DFT results

r2SCAN+rVV10 gives one H2O molecule on free-standing monolayer 1H-MoS2 with one Mo vacancy (in its physisorption well) a largest sheet-atom displacement of 0.02 Å and a magnetic moment from the integrated net spin density of 0.00 μB.
r2SCAN+rVV10 predicts that one H2O molecule on free-standing graphene with a divacancy (at the vdW adsorption minimum) (remark: the molecule can also react with the sheet) has a largest sheet-atom displacement of 0.01 Å and a magnetic moment from the integrated net spin density of 0.00 μB.